Calculated properties

When Ta5Fe4Cu [P4/mmm] is calculated with r2SCAN, the density of states within about 0.2 eV of the Fermi energy is 0.658 states/eV per atom, the spin polarisation in the vicinity of the Fermi level is 44.44 % and the max. atomic spin moment ms is 1.552 Bohr magnetons.